{"formula": "zinc-blende CdTe", "sg": "F-43m", "case": "Zn interstitial", "xc": "HSE06", "d_min(Zn–Te), q = +2 [Å]": 2.72, "d_min(Zn–Cd), q = 0 [Å]": 2.82}